Computed values

[r2SCAN meta-GGA] Sc3Mg3In2 [Amm2]: mean Bader basin volume (Sc) = 17.0 Å³, mean Bader basin volume (Mg) = 12.0 Å³, mean Bader basin volume (In) = 46.7 Å³
[r2SCAN meta-GGA] Mg8RhBi2 [C2/m]: mean Bader basin volume (Mg) = 9.3 Å³, mean Bader basin volume (Rh) = 66.4 Å³, mean Bader basin volume (Bi) = 55.0 Å³
[r2SCAN+rVV10] Rb2SnCl4F2 [C2/m]: mean Bader basin volume (Rb) = 26.6 Å³, mean Bader basin volume (Sn) = 11.2 Å³, mean Bader basin volume (Cl) = 30.1 Å³, mean Bader basin volume (F) = 17.1 Å³
[r2SCAN+rVV10] Ag3Bi3InSe8 [R-3m]: mean Bader basin volume (Ag) = 18.8 Å³, mean Bader basin volume (Bi) = 23.4 Å³, mean Bader basin volume (In) = 16.8 Å³, mean Bader basin volume (Se) = 28.8 Å³